Calculated properties

[HSE06-D3(BJ)//r²SCAN+rVV10 with a CCSD(T) cluster correction] (001)-oriented silicon with a chemisorbed chlorine adlayer (2×1 reconstruction), reaction BH3(g) + Cl* → BH2* + HCl(g) (exchange with a surface group; the two bonds swap partners) at a surface Ge atom next to Si, periodic cell with a 2.36 nm² cross section (remark: not checked against measurements): adsorption energy before reaction (negative if bound) = -0.21 eV, reaction energy (from the separated reactants to the separated products) = 0.38 eV, reaction energy (from the separated reactants to the adsorbed products, before desorption) = 0.04 eV, desorption energy of the gaseous product = 0.34 eV
[ωB97M-V//r²SCAN+rVV10] SiO₂(101) surface (α-cristobalite) bearing 4.9 OH/nm² as single silanols, reaction O-H* + HfCp2Cl2 → O-Hf(C5H5)2Cl* + HCl (first ligand exchange), 1.63 nm² slab cell (remark: not checked against measurements): adsorption energy before reaction (negative if bound) = -0.94 eV, reaction energy (from the separated reactants to the separated products) = -0.35 eV, reaction energy (from the separated reactants to the separated products, at the best site found) = -0.58 eV, reaction energy (from the separated reactants to the adsorbed products, before desorption) = -0.80 eV, desorption energy of the gaseous product = 0.44 eV
[RPBE//r²SCAN+rVV10] Cl-terminated Si(001)-(2×1) under +1.5% in-plane strain, reaction GeH4(g) + Cl* → H* + GeH3Cl(g) (exchange with a surface group; the two bonds swap partners) at a surface Si atom, 2.44 nm² slab cell (remark: not checked against measurements): adsorption energy before reaction (negative if bound) = 0.09 eV, reaction energy (from the separated reactants to the separated products) = 0.06 eV, reaction energy (from the separated reactants to the adsorbed products, before desorption) = 0.93 eV, desorption energy of the gaseous product = -0.87 eV
[RPBE//r²SCAN+rVV10] (2×1) Ge(100) with one hydrogen atom chemisorbed on each atom of the surface dimers, etch step (*Ge)2(*GeH)GeH + H2(g) → (*Ge)(*GeH)GeH2 + *GeH (H2 breaking the Ge-Ge back bond), periodic slab with a lateral area of 1.28 nm² (remark: not checked against measurements): adsorption energy before reaction (negative if bound) = 0.07 eV, reaction energy (from the separated reactants to the product) = 0.98 eV